| compound | space group | theory | valence spin splitting [meV] | valence spin splitting coefficient α [eV Å] | conduction spin splitting [meV] | conduction spin splitting coefficient α [eV Å] |
|---|---|---|---|---|---|---|
| Ba4AlNbO8 | P21/c | r²SCAN + spin-orbit coupling | 0.00 | 0.00 | 0.00 | 0.00 |
| NaAgMgF4 | Imma, No. 74 | r²SCAN + spin-orbit coupling | 0.00 | 0.00 | 0.00 | 0.00 |